{"formula": "CaCd2As2 (11-20) surface", "sg": "P-3m1", "case": "6.7 Å thick film", "xc": "PBE0@PBE", "computed bandgap energy [eV]": 1.3}